* Na2TlInBr4 in P2/m, +3% uniaxial strain along [100]: r2SCAN meta-GGA V/N 31.7 A^3/atom